Within r²SCAN+D3(BJ), GaPSiSe (No. 156) is found to have a D_calc of 3.861 g/cm3, a nearest-neighbor distance averaged over all atoms of 2.349 angstrom, a unit-cell parameter a of 3.624 angstrom, a c of 7.854 angstrom and a ⟨dNN⟩ (Se site, 3-fold coordination) of 2.414 angstrom. Ni7Hg (No. 225) was studied in r2SCAN meta-GGA, where its D_calc equals 10.83 g/cm3, its nearest-neighbor distance averaged over all atoms equals 2.550 angstrom, its unit-cell parameter a equals 7.211 angstrom and its ⟨dNN⟩ (Hg site, 12-fold coordination) equals 2.550 angstrom. Within r2SCAN meta-GGA, LiZrPdIn (No. 216) is found to have a D_calc of 7.688 g/cm3, a nearest-neighbor distance averaged over all atoms of 2.819 angstrom, a unit-cell parameter a of 6.511 angstrom and a ⟨dNN⟩ (In site, 8-fold coordination) of 2.819 angstrom. Within r2SCAN meta-GGA, YLuSi2O7 (No. 5) is found to have a D_calc of 5.106 g/cm3, a nearest-neighbor distance averaged over all atoms of 1.735 angstrom, a unit-cell parameter a of 6.824 angstrom, a b of 8.901 angstrom, a c of 4.728 angstrom and a conventional-cell β of 101.9 °. Within r2SCAN meta-GGA, Nb3N (No. 187) is found to have a D_calc of 8.136 g/cm3, a nearest-neighbor distance averaged over all atoms of 2.395 angstrom, a unit-cell parameter a of 2.926 angstrom, a c of 8.055 angstrom and a mean radius of the first coordination shell around the niobium site of 2.746 angstrom. Within r2SCAN meta-GGA, Ba2Cu (No. 164) is found to have a D_calc of 3.825 g/cm3, a nearest-neighbor distance averaged over all atoms of 3.232 angstrom, a unit-cell parameter a of 4.699 angstrom, a c of 7.678 angstrom and a ⟨dNN⟩ (Cu site, 6-fold coordination) of 3.232 angstrom. SnS2 (I4/mcm) was studied in r2SCAN meta-GGA, where its D_calc equals 4.475 g/cm3, its nearest-neighbor distance averaged over all atoms equals 2.396 angstrom, its unit-cell parameter a equals 6.076 angstrom, its c equals 7.350 angstrom and its ⟨dNN⟩ (Sn site, 8-fold coordination) equals 3.037 angstrom. Experiment gives SnS2 (α) a density of 4.5 g/cm³. TaSbO5 (No. 129) was studied in HSE06 hybrid DFT, where its D_calc equals 6.490 g/cm3, its nearest-neighbor distance averaged over all atoms equals 1.854 angstrom, its unit-cell parameter a equals 7.063 angstrom, its c equals 3.925 angstrom and its ⟨dNN⟩ (Sb site, 4-fold coordination) equals 1.854 angstrom. Ag8SnGe3 (P1) was studied in GGA-PBEsol, where its D_calc equals 9.463 g/cm3, its nearest-neighbor distance averaged over all atoms equals 2.833 angstrom, its unit-cell parameter a equals 5.055 angstrom, its b equals 6.589 angstrom, its c equals 7.125 angstrom and its average nearest-neighbor distance around Sn (CN = 12) equals 2.956 angstrom. Within r2SCAN meta-GGA, Ca4Te3O (No. 221) is found to have a D_calc of 4.002 g/cm3, a nearest-neighbor distance averaged over all atoms of 3.072 angstrom, a unit-cell parameter a of 6.144 angstrom, an average nearest-neighbor distance around O (CN = 6) of 3.072 angstrom and an average nearest-neighbor distance around Te (CN = 6) of 3.072 angstrom. Cd2HgZnSeS3 (No. 25) was studied in HSE06 hybrid DFT, where its D_calc equals 5.541 g/cm3, its nearest-neighbor distance averaged over all atoms equals 2.467 angstrom, its unit-cell parameter a equals 4.135 angstrom, its b equals 8.227 angstrom, its c equals 5.866 angstrom and its average nearest-neighbor distance around Se (CN = 4) equals 2.563 angstrom. TiZr4 (No. 166) was studied in GGA-PBEsol, where its D_calc equals 6.596 g/cm3, its nearest-neighbor distance averaged over all atoms equals 2.964 angstrom, its unit-cell parameter a equals 4.886 angstrom, its c equals 15.08 angstrom and its ⟨dNN⟩ (Zr site, 8-fold coordination) equals 3.007 angstrom. Within r2SCAN meta-GGA, SbGaPAs (No. 160) is found to have a D_calc of 4.367 g/cm3, a nearest-neighbor distance averaged over all atoms of 2.486 angstrom, a unit-cell parameter a of 3.894 angstrom, a c of 51.67 angstrom and a ⟨dNN⟩ (Sb site, 4-fold coordination) of 2.964 angstrom. As2S3 (No. 62) was studied in r²SCAN+D3(BJ), where its D_calc equals 3.734 g/cm3, its nearest-neighbor distance averaged over all atoms equals 2.279 angstrom, its unit-cell parameter a equals 11.18 angstrom, its b equals 3.533 angstrom, its c equals 11.08 angstrom and its mean radius of the first coordination shell around the arsenic site equals 2.443 angstrom. Experimentally, As2S3 (phase not stated) has a density of 3490 kg/m³. Within r²SCAN+D3(BJ), YZnNS (No. 166) is found to have a D_calc of 4.778 g/cm3, a nearest-neighbor distance averaged over all atoms of 2.332 angstrom, a unit-cell parameter a of 3.680 angstrom, a c of 35.61 angstrom and a ⟨dNN⟩ (N site, 4-fold coordination) of 2.176 angstrom. Within rVV10, MoHf2S6 (No. 148) is found to have a D_calc of 5.556 g/cm3, a nearest-neighbor distance averaged over all atoms of 2.510 angstrom, a unit-cell parameter a of 6.191 angstrom, a c of 17.43 angstrom and a ⟨dNN⟩ (Hf site, 6-fold coordination) of 2.558 angstrom.